rev-vdW-DF2//r²SCAN+rVV10 predicts that the reaction Zr* + THF(g) → Zr(THF)* at a top Zr atom (originally bonded to 6 F; already out on the surface, 6.4 Å from its lattice site) on F-covered monoclinic ZrO2(-111), 18.0 F atoms/nm² (in a rebuilt form of the surface, 1.33 nm² cell) (remark: not checked against measurements; includes a rearrangement of the surface; the surface has many rebuilt forms, and lower ones may exist; the surface is metastable, as it has a lower form) has a ΔE of ligand uptake of -1.36 eV.
PBE0-D3(BJ)//ωB97X-D3(BJ) predicts that the oxidative addition reaction Pt(CH3)2(CO)2 + CH3CH2I → Pt(C2H5)(CH3)2I(CO)2 in the gas phase (remark: the same calculation in ωB97M-V missed its lab check on transition metals' reaction enthalpies) has a ΔrH(298 K) of -3.9 kJ/mol.
RPBE ΔSCF on r²SCAN+rVV10 geometries predicts that a C atom (in C4CrO4; bonded to O and Cr, and to 2 Rh of the surface) of reacted Cr(CO)6 (split into C4CrO4 (on Rh) and 2 × CO (on Rh)) on bare (111)-oriented rhodium surface (coverage 1.01 per nm²) (remark: not checked against measurements; other products may be lower) has a C 1s CLS with the bare substrate's work function added, vs. gaseous Cr(CO)6 (C site bonded to O and Cr) of -3.15 eV.
harmonic transition-state theory on r²SCAN+rVV10//rev-vdW-DF2 gives the reaction MoO(acac)2(OH)* + H* → MoO(acac)2* + H2O* on Mo(111) (acac: acetylacetonate) (remark: the same calculation in rev-vdW-DF2 missed its lab check on barriers; close to its periodic image, so may depend on the cell's size; the barrier may be far too high, as the path may not begin at the reactant's lowest pose; only an estimate, as no saddle converged) a log10 of the forward rate coefficient in s⁻¹ per surface site at 200 °C, for unit coverages of the reactants of -19.5, a log10 of the forward rate coefficient in s⁻¹ per surface site at 300 °C, for unit coverages of the reactants of -13.8 and a log10 of the forward rate coefficient in s⁻¹ per surface site at 400 °C, for unit coverages of the reactants of -9.8.
HSE06 gives S on O's site next to Zn on Ga's site in β-Ga2O3 (C2/m) (charge 0, spin 1/2, on the Ga site with 4 O at a mean 1.84 Å and the O site with 3 Ga at a mean 1.91 Å, about Cs symmetry, nucleus: Zn with 3 O at 1.87 to 1.89 Å and 1 S at 2.31 Å, part of the defect, 2.31 Å from the atom with the most spin) (remark: this charge is never the stable one) an eQV_zz/h (⁶⁷Zn) of 42.8 MHz, a quadrupole asymmetry parameter of 0.11, a spin-up minus spin-down electron count in the atom's Voronoi cell of 0.021 electrons, a local s-channel spin population (PAW-sphere projection) of -0.004 electrons, a local p-channel spin population (PAW-sphere projection) of 0.002 electrons and an integrated d spin density inside the atomic PAW sphere of 0.017 electrons.
r²SCAN+rVV10 gives the ligand transfer F* + TiCl4 → Cl* + TiFCl3, which hands Cl to a top Sn atom (originally bonded to 6 F; already with 1 Cl in place of as many F) on SnF4(001) surface (1.65 nm² cell) (remark: the saddle may be that of another motion) a Bader charge of the reacting F at the TS of -0.73 e, a Bader charge of the reacting Ti at the TS of 2.11 e and a Bader charge of the reacting Cl at the TS of -0.57 e.
r²SCAN gives silicon diffusion along the coincidence-site-lattice interface between copper (111) and nitrogen-terminated TiN(111) (matched at 4:3 surface cells, rotated by 30°, TiN strained by -2.4% and -2.4%) (remark: this method missed its lab check; an idealized interface) an energy penalty for substitutional occupancy by Si relative to its most stable state there of 0.00 eV and an E(Si_Cu + V_Cu pair) − E(most stable Si state there) of 0.21 eV.
r²SCAN gives P42/nmc tetragonal HfO2, La on 6.25% of cation sites, compensating O vacancies on 1.56% of O sites (clamped to the polar phase's (111) plane at +3% biaxial strain, in its own lowest orientation, one quasi-random Hf30La2O63 cell) (remark: the same calculation in r2SCAN+rVV10 missed its lab check; the tetragonal cell is distorted, and is tetragonal only on average; linear only in small fields) a mean static relative permittivity at constant strain of 38.3, a strain-clamped static relative permittivity normal to the film, c axis at about 55° to the normal of 22.7, a smallest principal component of the clamped static dielectric tensor of 19.7, an intermediate principal value of the clamped static dielectric tensor of 24.2 and a maximum principal static dielectric constant, strain-clamped of 71.0.
harmonic transition-state theory on r²SCAN+rVV10//rev-vdW-DF2 predicts that AlI2* + NiCl2* -> AlClI2* + NiCl* on Al-terminated NiAl (100) (remark: the same calculation in rev-vdW-DF2 missed its lab check on barriers; an adsorbate has partly split) has a log10 of the forward rate coefficient in s⁻¹ per surface site at 200 °C, for unit coverages of the reactants of 8.9, a log10 of the forward rate coefficient in s⁻¹ per surface site at 300 °C, for unit coverages of the reactants of 9.5 and a log10 of the forward rate coefficient in s⁻¹ per surface site at 400 °C, for unit coverages of the reactants of 10.0.
HSE06 predicts that V_O with added H near the a-HfO2/a-In3GaZn2O8 interface (0.1 Å into the amorphous HfO2 from interface 1) (remark: one site in one model; the defect moves or rebonds away from this site; a lower structure may be missing; the passivant doesn't stay bonded at the defect; binding against interstitial H probably comes from the glass's unlike sites, not an attraction; includes a wider rearrangement of the stack; not checked against measurements) has a binding energy (positive if bound) relative to interstitial H 5.6 Å into the amorphous HfO2, Fermi level at mid-gap of amorphous In3GaZn2O8 of 0.53 eV.
HSE06 + one-dimensional multiphonon theory gives a Sc_{Y} center in bixbyite yttrium oxide (on the Y site with 6 O neighbours at a mean 2.28 Å, net spin 0 μB at charge 0 and 1 μB at charge -1) (remark: from an extrapolated curve; such values missed their lab check badly, and real capture can be far faster) a direct multiphonon electron capture cross-section at room temperature, charge state 0 of 3.1e-17 cm², a direct multiphonon electron capture cross-section at 150 K, charge state 0 of 4.4e-19 cm², a direct multiphonon electron capture cross-section at 450 K, charge state 0 of 2.1e-16 cm², an electron trapping coefficient at room temperature via direct multiphonon emission, trap charge state 0 prior to capture of 5e-10 cm³/s and an apparent activation energy for thermally activated electron capture, from σn(T) near 300 K, capture at charge 0 of 0.14 eV.
rev-vdW-DF2 predicts that the reaction Ti(N(CH3)2)3Cp(g) + [AlI3]2(g) + 3 H2(g) → TiAl(s) + AlCp(g) + 3/2 HN(CH3)2(g) + 3/2 CH3NCH2(g) + 6 HI(g) (remark: this method missed its lab check, putting depositions too far uphill) has an electronic contribution to the reaction energy of 10.47 eV, a ΔrG at 200 °C, pi = 1 bar for every gas of 6.35 eV, a ΔrG at 300 °C, pi = 1 bar for every gas of 5.58 eV and a ΔrG at 400 °C, pi = 1 bar for every gas of 4.82 eV.
binary-encounter-Bethe (BEB) theory on G0W0 levels//ωB97X-D3(BJ) gives gaseous Zr(MeCp)2 (name: bis(methylcyclopentadienyl)zirconium) (remark: not checked against measurements) a total electron impact ionisation cross-section at 8 eV of 1.83 Å², a total electron impact ionisation cross-section at 10 eV of 3.96 Å², a total electron impact ionisation cross-section at 12 eV of 6.22 Å², a total electron impact ionisation cross-section at 15 eV of 10.7 Å², a total electron impact ionisation cross-section at 20 eV of 18.6 Å² and a total electron impact ionisation cross-section at 30 eV of 29.2 Å².
HISS gives extra H atom at an interstitial site near the amorphous HfO2/amorphous Al2O3 interface (1.9 Å into the amorphous Al2O3 from interface 1, bonded to 1 O at charge +1, bonded to 2 Al at charge -1) (remark: one site in one model; shallow levels aren't counted) a lowest-formation-energy charge state with the Fermi level at the valence band edge of amorphous HfO2 of 1 e and an equilibrium charge state at EF = EC in a-HfO2 of -1 e.
rev-vdW-DF2 gives the step (CH3)3CNH2* → CH3C(CH2)(CH3)NH2* + H* on p-cymene-precovered Ru(0001) (0.6 p-cymene/nm²) (1.59 nm² cell, cymene: p-cymene) (remark: this method missed its lab check on clean surfaces' barriers; the clean surface's cell may differ in width) a transition-state energy relative to that on the clean surface, both referenced to the gas phase of 0.26 eV.
LC-ωPBE-D3(BJ)/SMD//B3LYP-D4 gives the aq. reaction forming Si(OH)3(CH3) plus SiF(OH)3 from HF plus Si(OH)3(CH2Si(OH)3) (undissociated molecules at 1 mol/L in pure water, no explicit solvent) (remark: checked against only a few measurements; the continuum hydrates HF too weakly) a ΔrG(25 °C) of -119.7 kJ/mol.
LC-ωPBE-D3(BJ)/SMD//B3LYP-D4 predicts that the aqueous reaction CH3COOH + Si(OH)2(CH3)(OSiH3) → Si(OH)2(CH3)(OC(O)(CH3)) + SiH3(OH) (undissociated molecules at 1 mol/L in pure water, no explicit solvent) (remark: checked against only a few measurements) has a ΔrG(25 °C) of 24.1 kJ/mol.
LAK on r²SCAN geometries predicts that a Ga atom (bonded to 4 O; 3.64 Å from the defect) at interstitial H (charge -1; as H on metal; nearest metals Zn at 1.6 Å, Zn at 2.0 Å, Zn at 2.7 Å, Zn at 2.9 Å and Zn at 3.0 Å) in amorphous oxide of Ga and Zn in the atomic ratio 1:2 (remark: such values missed their lab check; a learned potential made the glass; usually not the lowest form at this charge; includes a lasting rearrangement of the glass) has a ⁷¹Ga C_Q of 13.1 MHz.
HSE06 predicts that interstitial H near the interface of HfO2 on In-terminated InP(001) (0.5 Å into the amorphous HfO2 from interface 2, the lower cation-terminated (001) face of InP against HfO2, bonded to 1 H at charge +1, bonded to 1 Hf + 1 In at charge -1) (remark: one site in one model; one charge is only metastable; the defect moves or rebonds away from this site; this method missed its lab check; includes rebonding) has a ΔQ = (Σ mi ΔR_i²)^½ between charge states +1 and -1 of 13.0 amu^½ Å.
HISS predicts that interstitial C in monoclinic ZrO2 (P21/c) (net spin 0 μB at charge +4 and 1 μB at charge +3, in a metastable form at charge +3) (remark: one charge is never the lowest (negative U); such values missed their lab check) has a reorganisation energy λ for q = +4, starting at the q = +3 equilibrium geometry of 2.27 eV, a SHR in charge state +4, from the geometry of charge state +3 of 40, an effective phonon energy at charge +4, +4/+3 configuration coordinate of 54 meV, a reorganisation energy λ for q = +3, starting at the q = +4 equilibrium geometry of 1.73 eV, a SHR in charge state +3, from the geometry of charge state +4 of 29 and an effective phonon energy at charge +3, +4/+3 configuration coordinate of 56 meV.
RPBE//r²SCAN+rVV10 gives the ligand transfer Cl* + CH3COOH → CH3COO* + HCl, which hands CH3COO to a top Cu atom (originally bonded to 3 Cl) on CuCl(110) surface (1.60 nm² cell) (remark: not checked against measurements; the whole slab distorted, so it may not be the real surface) an adsorption energy E_ads prior to reaction, with negative values for exothermic adsorption of 0.00 eV and a reaction energy with the surface in its lowest-energy configuration found, separated reactants to separated products of 0.91 eV.
r²SCAN gives He trapped at a vacancy of N in ZrN (Fm-3m) (He next to 3 Zr and 3 N) a nearest He–Zr separation of 2.01 Å, a nearest He–N separation of 2.36 Å and an off-centre distance of helium from the closest ideal nitrogen site (vacated) of 1.21 Å.
PBE0-D3(BJ)/SMD//B3LYP-D4 predicts that the reaction of HF and H3O⁺ with GeH(OH)2-GeH3 in water breaking the Ge-Ge bond (cluster model of Ge) (3 further explicit waters, etchant at 1 mol/L, its parts already together, associative path) (remark: this method missed its lab check; ωB97M-V's barriers for Ge and SiGe are far above those from measured etch rates) has a ΔG‡ at 25 °C (maximum rise in G from the reactants or any prior on- or off-path minimum) of 158.8 kJ/mol and a lg(k/s⁻¹) per bond from Eyring theory at 25 °C and c(preassociated etchant) = 1 mol/L of -15.0.
HSE06 gives an O atom (bonded to 3 Al at 1.77 to 1.94 Å; 5.1 Å from the defect's centre; 2.7 Å into the amorphous Al2O3 from the interface) at an O vacancy (charge 0; 4.3 Å into the amorphous Al2O3 from the interface) in a stack of Al2O3/Si(001) interface (remark: one small model of the interface) an IAO-derived net atomic charge q(O) in the ground state of -0.90 e.
PBEsol at r²SCAN's lattice predicts that Na_{Zn}–Ga_{Zn} in ZnO (zinc oxide) (charge 0, C1 symmetry, local vibrational mode: the 2nd highest of 3 found about its light atoms, mostly of atoms other than the defect's Na) (remark: its lab check passed, but had no case like this; the defect has a further local mode, which wasn't calculated; may lie within the host's longitudinal optical band) has a harmonic wavenumber ν̃ of 578 cm-1.
DD-PBE0 on HSE06 geometries predicts that Cu_{i}–Ca_{Al} in alpha-alumina (#167) (charge +1, spin 1/2, about C1 symmetry, nucleus: Al with 6 O at 1.81 to 2.01 Å and 1 Cu at 2.23 Å, 2.23 Å from the atom with the most spin) (remark: the isotropic part lacks core polarization) has a ²⁷Al isotropic hyperfine coupling constant of -6.18 MHz and a b(²⁷Al) = (A∥ − A_iso)/2 of 0.97 MHz.
CCSD(T)//PBE0-D3(BJ) gives the gas-phase reaction CoF2 + SiH4 → CoHF + SiH3F (remark: not checked against measurements; the program warned about an electronic state) a ΔH_rxn at 298 K of -15.8 kJ/mol.
LAK on r²SCAN geometries predicts that an O atom (bonded to 2 In and 1 Ga at 1.82 to 2.14 Å) in amorphous oxide of In and Ga in the atomic ratio 3:1 (defect-free, quenched sample 8) (remark: such values missed their lab check; a learned potential made the glass) has a ¹⁷O quadrupole coupling constant (C_Q) of 5.25 MHz.
r²SCAN+rVV10 gives a tetragonal P4mm BaTiO3(001) ferroelectric capacitor with Pt(001) electrodes under short-circuit boundary conditions (17 cation planes thick, ending in BaO, fcc Pt strained to fit the film, abrupt single-domain model, with La in place of all the outermost cations at its top interface, polarized away from the top interface, reached by spontaneous reversal from the opposite polarity) (remark: not checked against measurements) a zero-field polarization along the film normal for the mid-film geometry of 35.9 μC cm⁻², an electric displacement D at the film center of 36.2 μC cm⁻², an out-of-plane strain εzz in the middle of the film (vs. bulk at the same in-plane lattice constants) of 0.1 % and a bulk value of the average out-of-plane cation–anion polar shift of 0.14 Å.
PBEsol gives the band of the rock of SiH3 bonded to O (2 modes per cell) at the reacting site after the step O-H* + SiH3(NiPr2) → O-SiH3* + HNiPr2 on a-SiO2 surface at a coverage of 4.1 OH/nm² (1.5 nm² cell) (remark: not checked against measurements; one small patch, and a learned potential made the glass; the product may have lower forms; less sure, as it couples to atoms that were held) an IR intensity per cell with the field normal to the surface of 26 km/mol.
ωB97M-V//ωB97X-D3(BJ) gives the product complex of the gas-phase protolysis Rh(EtCp)(cod) + CH3OH → Rh(CH3O)(cod) + EtCpH (singlet; EtCpH: 1-ethylcyclopentadiene, cod: 1,5-cyclooctadiene) (remark: not checked against measurements) a relative enthalpy at 298 K (vs. separated reactants) of 87.4 kJ/mol.
r²SCAN on r²SCAN+rVV10 geometries predicts that reacted SiH(NMe2)3 (split into C6H18N3Si (on Ta) and H (on Ta)) on bare Ta(110) (coverage 0.81 per nm²) (remark: other products may be lower) has a work function Φ of the adsorbate/substrate system of 3.50 eV.